First-principles data

Compound	Space group	System	Theory	Remark	γ_surf [J/m2]
Al3GaP4	P-43m	(110) slab	r²SCAN	-	1.01
Sn2RhCa	Cmcm	(041) slab	r²SCAN	-	0.82
BaBi2O4	C2/c	(110) surface	r²SCAN	-	0.28
Ni4LiO5	I4/m	(001) slab	r²SCAN	-	1.06
Ti7Mg16PbO32	C2	(10-1) slab	r²SCAN	perhaps lowered by a distortion	1.94
Bi2Ca3Te6	R-3m	(0001) slab	r2SCAN+rVV10	-	0.15
Al7InCd8Sb8Te8	P1	(13-4) slab	r²SCAN	may be polar	0.47
SnTl6Br8	R-3	(10-11) slab	r2SCAN+rVV10	-	0.21